B3LYP-D4/C-PCM predicts that the SiF3-CH2NH2 cluster (modelling a low-k film, as deposited or after a plasma) undergoing Si-C bond cleavage by HF2⁻ in water (3 further explicit waters, etchant at 1 mol/L, associative path) (remark: this method missed its lab check) has a Gibbs energy rise at 25 °C (between the two points that set ωB97M-V's barrier) of 131.8 kJ/mol. B3LYP-D4/C-PCM predicts that the Ge-Si bond-breaking step in wet etching of SiGe (modeled by the Ge(SiH3)(OH)2-SiH3 cluster) by liquid water (no further explicit waters, etchant at 1 mol/L, direct path with no adduct) (remark: this method missed its lab check; ωB97M-V's barriers for Ge and SiGe are far above those from measured etch rates) has a Gibbs energy rise at 25 °C (between the two points that set ωB97M-V's barrier) of 194.9 kJ/mol. B3LYP-D4/C-PCM gives Si-C bond breaking by OH⁻ in the water-solvated Si(OH)3-CH3 cluster model of a low-permittivity organosilicate (no further explicit waters, etchant at 1 mol/L, associative path) (remark: this method missed its lab check; B3LYP-D4 and ωB97M-V disagree, so the saddle may be misplaced; with so few waters the barrier may be far off) a Gibbs energy rise at 25 °C (between the two points that set ωB97M-V's barrier) of 144.9 kJ/mol. B3LYP-D4/C-PCM gives Ge-Si bond oxidation by H2O2 + HCl in water (SiGe, cluster model GeH(OH)2-SiH3) (3 further explicit waters, etchant at 1 mol/L, its parts already together, multistep oxidation) (remark: this method missed its lab check; ωB97M-V's barriers for Ge and SiGe are far above those from measured etch rates) a Gibbs energy rise at 25 °C (between the two points that set ωB97M-V's barrier) of 41.4 kJ/mol.